{"compound": "HfTiS4", "space_group": "C2/m, #12", "method": "r2SCAN+D3(BJ)", "remark": "doubtful", "effective mass of electrons [m_0]": 0.58}